Formula, Case, Theory, Remark, Mean reaction energy between zero coverage and this coverage [eV], "Coverage-averaged reaction energy, 15.8 nm⁻² → this coverage [eV]"
"diamond (100) surface, initially bare with (2×1) symmetric dimers, with 23.7 × 10¹⁴ O atoms/cm² adsorbed", "reaction 1/2 O2(g) → O(surface), 1.01 nm² supercell", r2SCAN+rVV10, "this method missed its lab check on metals; a rebuilt layer, which a real surface needn't reach; r2SCAN+rVV10's magnetism here may be an artefact", -2.57, -1.68